PET-OMat-S (machine-learned potential) run on AgHg2AlTe4 (I-42m), 6 GPa (remark: without LO-TO splitting) finished: top optical phonon = 336 cm⁻¹
hybrid DFT (HSE06) run on K2HgSnSe4 (I-42m), biaxially strained by +3% in the (001) plane (remark: without LO-TO splitting) finished: top optical phonon = 242 cm⁻¹
rVV10 run on ordered Sn0.75Ge0.25Te (Pm) finished: volume = 33.1 Å³ per atom
evGW0@r2SCAN run on sphalerite (ZnS), biaxially strained by -2% in the (110) plane finished: calculated band gap = 3.76 eV [experiment: unstrained ZnS (β, zincblende, F-43m): band gap = 3.84 eV]
DFT (r2SCAN) run on Ca2Cd2AsS2Cl (Imm2) (remark: doubtful) finished: mean electronic relative permittivity = 6.749, long-wavelength refractive index (mean over directions) = 2.598
rVV10 run on ReVS3Se (P3m1) finished: lowest optical phonon at the zone centre (negative if imaginary) = 33.34 cm⁻¹
PET-MAD-S 1.6 (machine-learned potential) run on Na3PSe4 (Pmn21), constrained to the Ag3PSe4 lattice finished: lowest optical phonon at the zone centre (negative if imaginary) = 26.75 cm⁻¹
PET-OMat-S (machine-learned potential) run on ordered Zr2In0.5Ga0.5 (C2/m) finished: volume = 21.6 Å³ per atom
hybrid DFT (HSE06) run on ZrNbSiC (P63mc) finished: lowest optical phonon at the zone centre (negative if imaginary) = 96.26 cm⁻¹
rev-vdW-DF2 run on Zr2S2SeTe (P3m1) finished: lowest optical phonon at the zone centre (negative if imaginary) = 26.04 cm⁻¹
SevenNet-l3i5 (machine-learned potential) run on Pb5SSe3Te (R3m) finished: bulk modulus = 45 GPa
DFT (LDA) run on Na2YLiI5Br (P1) finished: calculated smallest direct gap = 3.344 eV
LAK run on Ni2CuAl (P4/mmm) finished: volume = 11.7 Å³ per atom
DFT-PBEsol run on YZrIr2Al (I-4m2), +2.4% uniaxial strain along [001] (remark: doubtful) finished: energy relative to the unstrained cell = 5.013 meV/atom
DFT (r2SCAN) run on GaB2N2P (I-4m2), biaxially strained by -1% in the (110) plane finished: energy relative to the unstrained cell = 2.885 meV/atom, mean in-plane stress, positive in tension = -4.619 GPa
hybrid DFT (HSE06) run on CoPtF6 (R-3), 3 GPa finished: calculated band gap = 3.73 eV
DFT (r2SCAN) run on ordered ZnSe0.5Te0.5 (P-4m2), uniaxial strain ε = +0.5% along [001] finished: calculated band gap = 1.46 eV [experiment: unstrained ZnSe0.5Te0.5 (alloy, F-43m): band gap = 2.12 eV]
TM run on TaWV2S8 (Pmm2) (remark: doubtful: it includes the strain energy of another functional's geometry) finished: energy of formation = -1.00 eV per atom
DFT-PBEsol run on Cs2SeF2Cl4 (I4/mmm) finished: energy of formation = -1.60 eV per atom
HISS run on In3Ga2Al2As7 (I-4m2) (remark: without LO-TO splitting) finished: top optical phonon = 389 cm⁻¹
hybrid DFT (HSE06) run on LaAuPdIn (R3m) (remark: doubtful: it includes the strain energy of another functional's geometry) finished: energy of formation = -0.84 eV per atom
vdW-DF-cx run on Ba2PdH4 (I4/mmm) finished: bulk modulus = 34 GPa
DFT-PBEsol run on Sn2Sb2Te2Se3 (Cm) finished: volume = 29.1 Å³ per atom
DFT (r2SCAN) run on Ca4La4IrRu (I4/mmm), biaxially strained by -1% in the (001) plane finished: strain normal to the (001) plane = 0.734 %
DFT-PBEsol run on LiSnAs (R-3m) finished: energy of formation = -0.38 eV per atom
TM run on InAl3P3As (Pmm2), biaxially strained by -0.75% in the (001) plane finished: volume = 21.9 Å³ per atom
rSCAN run on VSi2 (Fm-3m) finished: density of states within about 0.2 eV of the Fermi level = 0.854 states/eV per atom, mean Fermi velocity = 4.146 10⁵ m/s
DFT-PBEsol run on CdZn2S2Se (P3m1) finished: energy of formation = -0.68 eV per atom
revTPSS run on Ba3AlO (Pm-3m) finished: calculated band gap = 0.00 eV
hybrid DFT (HSE06) run on LiFeZr2O6 (R3) finished: lowest optical phonon at the zone centre (negative if imaginary) = 160.2 cm⁻¹
DFT (r2SCAN) run on In3BN3P (P3m1), biaxially strained by +2% in the (11-20) plane finished: lowest optical phonon at the zone centre (negative if imaginary) = 60.88 cm⁻¹
AM05 run on WVC2 (Amm2) finished: density of states within about 0.2 eV of the Fermi level = 0.736 states/eV per atom